DFT results

Compound & Space group & Case & Method & Remark & Result \\
\hline
4-cation-layer rutile (P42/mnm) TiO2(110) slab in vacuum & - & 2×1 cell, with 1 × (O replaced by 2 Cl) on each face per 38 Å² cell & PBEsol on r²SCAN+rVV10 geometries & not checked against measurements & surface energy γ (mean of both faces, relative to the crystal and free HCl and H2O at 0 K) 0.3 J/m²; E_sub per substitution of 2 Cl for one O on the pristine slab, using HCl and producing H2O (negative when energetically favoured) -0.639 eV; absolute electrostatic potential energy difference between the vacuum regions on either side of the slab 0.00 eV \\
Ga vacancy near the pseudomorphic Al0.5Ga0.5N/GaN(0001) interface & - & 1.0 Å into the GaN from interface 1, the Ga face, (0001), of GaN against Al0.5Ga0.5N, at a site bonded to 4 N & TASK & one site in one model; the defect moves or rebonds away from this site; includes a wider rearrangement of the stack; a broken-symmetry spin state; the same calculation in HSE06 missed its lab check & Hubbard U of the defect level, U_eff, with q = +2 as the middle charge state -0.85 eV \\
hydroxylated wz-ZnO(0001) (5.6 μ-OH nm⁻²) & - & surface O atom (bonded to H and Zn, and to B of the adsorbate; donating an H bond to O; 0.6 Å above the adsorbate-free surface's top heavy atom) beside reacted B2H6 (rearranged), coverage 0.92 per nm² & PBEsol ΔSCF on r²SCAN+rVV10 geometries & its lab check passed, but had no case like this; the slab has an unscreened polarization field; the slab's own field lowers the top's lines by roughly 0.2 eV against the substrate's; other products may be lower & O 1s BE (vs. E_vac of the adsorbate-free surface, one-point calibration to experiment) 534.80 eV; XPS chemical shift of O 1s from the substrate component 1.28 eV \\
a-In–Ga–Zn–O with cation ratio In:Ga:Zn = 4:1:1 & - & metal with a share of the trapped electrons at an O vacancy holding one H (charge -1; with two electrons trapped on metals) & LAK ΔSCF on r²SCAN geometries & not checked against measurements; a learned potential made the glass; without the cell's charged background, about 0.2 eV higher per unit of positive charge; most sites may ionize in a larger cell; some sites aren't minima in HSE06; some sites include a lasting rearrangement of the glass; most sites are probably less stable than at charge +1 & average In 3d binding energy shift of the 5 In atoms coordinated by 3 O, with respect to the In average in the defect-free film -0.22 eV; average In 3d binding energy shift of the 18 In atoms coordinated by 4 O, with respect to the In average in the defect-free film -0.35 eV; relative In 3d binding energy (In mean in the defect-free film set to zero), mean across the 4 sites with 4 O + 1 H coordination -0.21 eV; average In 3d binding energy shift of the 4 In atoms coordinated by 5 O, with respect to the In average in the defect-free film -0.22 eV \\
antiferrodistortive TiSrO3 & - & Ag substitutional on Ti, charge 0, spin 1/2, about C1 symmetry, nucleus: O with 1 Ti at 1.85 Å, 1 Ag at 2.11 Å and 2 Sr at 2.58 to 2.64 Å, 2.11 Å from the atom with the most spin & HSE06 & this charge is never the stable one; some of the distortion may be the host's own & a_iso(¹⁷O) -84.0 MHz; uniaxial hyperfine constant b of the oxygen-17 nucleus (A∥ = a + 2b) -30.6 MHz; ¹⁷O quadrupole coupling constant -4.49 MHz; EFG asymmetry parameter η 0.05; spin density integrated over the atom's Voronoi cell 0.186 electrons; integrated s spin density inside the atomic PAW sphere 0.011 electrons \\
SiH2I2 adsorbed on Si-terminated PtSi(011) (axes b < a < c) precovered with 4.4 PF3 per nm² & - & 1.58 nm² cell & optB88-vdW//rev-vdW-DF2 & the same calculation in rev-vdW-DF2 missed its lab check on clean surfaces; the layer has a lower arrangement that the search missed; the search may have missed a lower arrangement of the layer; it binds differently on the clean surface & change in adsorption energy relative to the clean surface (positive = weaker binding) -0.05 eV \\
V_O–2F complex near the a-Al2O3/β-Ga2O3(-201) interface & - & 1.1 Å into the β-Ga2O3 from interface 1 & HSE06 & one site in one model; includes a wider rearrangement of the stack; involves a charge at which the stack's own anions bond to each other; this method missed its lab check & (+2/0) CTL referenced to the VBM of β-Ga2O3 2.15 eV \\
corundum (Al2O3) & - & interstitial Ni atom, charge -1, spin 1/2, about C1 symmetry, nucleus: Al with 5 O at 1.83 to 2.07 Å and 1 Ni at 2.28 Å, 2.28 Å from the atom with the most spin & HSE06 & this charge is never the stable one & ²⁷Al quadrupolar coupling constant -11.4 MHz; EFG asymmetry parameter η 0.66; spin density integrated over the atom's Voronoi cell 0.120 electrons; integrated s spin density inside the atomic PAW sphere 0.047 electrons; net p-electron spin within the atom's projector augmented-wave sphere 0.029 electrons; d-orbital spin population in the atom's PAW sphere 0.007 electrons \\
Nb & Im-3m, cubic & freestanding 0.7 nm (110) film, 3 atomic layers, with 6.4 H atoms/nm² adsorbed in an ordered layer on the top face, 300 K, current along [001] & PBEsol on rescaled r²SCAN geometries & not checked against measurements & width-normalized ballistic conductance at ΔEF = -0.2 eV 13.3 G₀/nm; width-normalized ballistic conductance at ΔEF = -0.1 eV 13.6 G₀/nm; width-normalized ballistic conductance at ΔEF = +0.1 eV 12.0 G₀/nm; width-normalized ballistic conductance at ΔEF = +0.2 eV 11.8 G₀/nm \\
amorphous In-Ga-Zn oxide (In:Ga:Zn = 3:2:1) & - & O atom (bonded to 2 In, 1 Ga and 1 Zn; 3.60 Å from the defect) at an O vacancy holding one H (charge -1; as H on metal; the missing O was bonded to 2 In and 2 Ga; nearest metals Ga at 1.6 Å, Ga at 1.7 Å, In at 2.5 Å, In at 2.9 Å and In at 3.5 Å) & LAK on r²SCAN geometries & such values missed their lab check; a learned potential made the glass; metals trap two of the electrons, and in HSE06 such forms are almost never as stable as charge +1; includes a lasting rearrangement of the glass & nuclear quadrupole coupling constant C_Q of ¹⁷O 2.16 MHz \\
RuAl & Pm-3m & adsorbed atomic H on the (110) surface, unreconstructed, with the step along [1-11], on the vicinal (5 4 -1) surface with terraces 10.9 Å wide, one H per 10.3 Å of step, with H in the terrace's middle, bonded to 1 Ru of the terrace & PBEsol & not checked against measurements; on a coarse k-mesh; may be a saddle & energy relative to the most stable mid-terrace site 0.47 eV \\
homogeneous gas-phase addition reaction Nb((CH3)3CN)(N(CH3)2)3 + HI → Nb((CH3)3CNH)(N(CH3)2)3I & - & - & ωB97X-D3(BJ) & - & H···I distance for the cleaved bond in the product 2.80 angstrom; Mayer bond order of the broken H-I bond in the product 0.00; length of the newly formed Nb–I bond in the product 2.88 angstrom; Mayer bond order of the new Nb-I bond in the product 0.99; length of the newly formed H–N bond in the product 1.01 angstrom; Mayer bond order of the new H-N bond in the product 0.91 \\
the aqueous cleavage of the Si-N bond of Si(NH2)2(OH)-NHSiH3 (a cluster model of silicon nitride) by H3PO4 & - & no further explicit waters, etchant at 1 mol/L, associative path & ωB97M-V/C-PCM//B3LYP-D4 & this method missed its lab check & Gibbs free energy of the fourth transition state (Si-N bond cleavage) relative to the separated reactants at 25 °C -19.6 kJ/mol; Gibbs energy ΔG of the post-reactive complex relative to the reactants at infinite separation (25 °C) -48.8 kJ/mol \\
interstitial O near the interface of amorphous Al2O3 on amorphous SiO2 & - & 0.7 Å into the amorphous SiO2 from interface 2, bonded to 1 Al + 1 Si at charge +1, bonded to 1 Al + 1 Si at charge -2 & TASK & one site in one model; one charge is only metastable; the defect moves or rebonds away from this site; the same calculation in HSE06 missed its lab check & trap energy ET − EV for the +1/0 transition, with respect to the a-Al2O3 valence band -1.31 eV \\
TiSi2(111) surface reaction TiCl4* → TiCl3* + Cl* (C54 structure, Si-terminated slab, 17.6 at./nm² of preadsorbed H) & - & 1.36 nm² cell & harmonic transition-state theory on optB88-vdW//rev-vdW-DF2 & the same calculation in rev-vdW-DF2 missed its lab check on clean surfaces' barriers; the surface itself rearranges; the layer has a lower arrangement that the search missed; the barrier may be too high, as the path starts above the reactants' lowest state; the search may have missed a lower arrangement of the layer; may include a further rebuilding of the surface; may be too fast, as any rise to the separated fragments isn't counted & log10 of the forward rate coefficient in s⁻¹ at 200 °C 3.7; log10 of the forward rate coefficient in s⁻¹ at 300 °C 5.2; log10 of the forward rate coefficient in s⁻¹ at 400 °C 6.3 \\
surface obtained from bare monoclinic WO3(001) by removing 5.5 O per nm² and filling the vacated sites with S & - & 1.08 nm² cell & r²SCAN+rVV10 & - & avg. Bader partial charge prior to modification, surface W binding 1 added S 3.12 e; ⟨q_Bader⟩ after modification, surface W coordinated by 1 added S 2.82 e; pre-modification average W–O back-bond distance (bonds that remain unbroken) at surface W sites that bind 1 added S 1.936 angstrom; post-modification average W–O back-bond distance (unbroken bonds) at surface W sites with 1 added S 1.936 angstrom \\
amorphous In-Zn-O with In:Zn = 2:1 & - & O atom (bonded to 2 In and 2 Zn; 3.15 Å from the defect) at interstitial H (charge -1; as H on metal; nearest metals In at 1.8 Å, In at 1.9 Å, Zn at 2.6 Å, In at 3.2 Å and Zn at 3.5 Å) & HSE06 on r²SCAN geometries & such values missed their lab check; a learned potential made the glass; usually not the lowest form at this charge; the sign means little, as η is near 1 & nuclear quadrupole coupling constant C_Q of ¹⁷O 1.44 MHz \\
rutile SnO2 & - & Ag diffusing interstitially, path: the lowest for long-range travel along one line, charge +2 & HSE06 & the supercell may bias an open shell's anisotropy; not checked against measurements & lowest principal value of the migration dipole tensor, P_saddle − ⟨P_ground⟩ with the ground state averaged over its orientations (positive when it dilates the lattice) -1.6 eV; intermediate principal component of the activation elastic dipole, saddle point minus orientation-averaged ground state (positive if it expands the crystal) -0.2 eV; largest principal value of the saddle-point elastic dipole tensor relative to the orientationally averaged ground-state dipole tensor (positive for lattice expansion) -0.2 eV \\
a-In–Ga–Zn–O with cation ratio In:Ga:Zn = 1:4:1 & - & O atom (neighbours Ga at 1.83 Å (which has 4 O), Ga at 1.97 Å (5 O), In at 2.16 Å (5 O); 3.82 Å from the defect) at an O vacancy (charge 0; the missing O was bonded to 1 Ga and 2 Zn; nearest metals Zn at 1.5 Å, Ga at 1.7 Å, Zn at 1.9 Å, Ga at 3.2 Å and In at 3.6 Å), 1 eV broadening, energy scale calibrated to ZnO's measured peak & r²SCAN with a full core hole & not checked against measurements; a learned potential made the glass; includes a lasting rearrangement of the glass & peak absorption cross section at the oxygen K edge (1st peak out of 3) 1.11 Mb; σ_abs at O K-edge peak 2 of 3 1.04 Mb; O K-edge absorption cross section at the 3rd of 3 peaks 0.74 Mb \\
cleavage of the Ge-H bond of Ge(SiH3)3-H (a cluster model of SiGe) by OH⁻ with N(CH3)4⁺ in aqueous solution & - & 3 further explicit waters, etchant at 1 mol/L, its parts already together, an alternative to the lowest path found, associative path & r²SCAN-D4/SMD//B3LYP-D4 & this method missed its lab check; rough, as a constrained structure stands in for a saddle; ωB97M-V's barriers for Ge and SiGe are far above those from measured etch rates & activation free energy at 25 °C (largest rise from the reactants or any earlier minimum) 126.7 kJ/mol \\
aqueous-phase scission of the molybdenum–oxygen bond in MoO2(OH)-OMoO2OH (a molecular model for MoO3) by NH3 & - & 3 further explicit waters, etchant at 1 mol/L, a path on which the metal first binds the new group & ωB97M-V/SMD//B3LYP-D4 & this method missed its lab check; the change with temperature is unreliable; B3LYP-D4 and ωB97M-V disagree, so the saddle may be misplaced; the metal has fewer neighbors than in many solids, so may react far more easily than its film; the metal may hold too few waters; ωB97M-V's barriers on metals are below measured ones; forms with a further bridge, which can be much lower, were left out & activation free energy at 80 °C (largest rise from the reactants or any earlier minimum) 55.2 kJ/mol; log10 of the reaction rate per bond in 1/s from the Eyring equation at 80 °C with 1 M etchant 4.7 \\
baddeleyite-type HfO2 & - & defect pair of an O vacancy and a N substitutional on O, on the O site with 4 Hf neighbours at a mean 2.20 Å and the O site with 4 Hf neighbours at a mean 2.20 Å, net spin 1 μB at charge 0 and 0 μB at charge -1, in a metastable form at charge 0 & DD-r²SCAN & the host also self-traps holes; such values missed their lab check & spectral width of the emission at T = 0 K (h⁺ capture, initial q = -1) 0.49 eV \\
polar orthorhombic (Pca21) HfO2 with La on 6.25% of the cation sites and V on 6.25% of the cation sites & - & stress-free, one quasi-random Hf28La2V2O64 cell, uniform polarization reversal through the tetragonal structure & LDA & the same calculation in r2SCAN+rVV10 missed its lab check; the tetragonal structure is distorted; real films switch at far lower fields & homogeneous-switching coercive field from the path's steepest slope, forward 10.5 MV/cm; theoretical intrinsic coercivity from the steepest slope of the polarization-reversal path, backward 11.3 MV/cm \\
ceria (CeO2) & - & Ca substitutional on Ce & HSE06 & a further charge may be stable & most positive stable charge 2 e; lowest stable charge state -2 e \\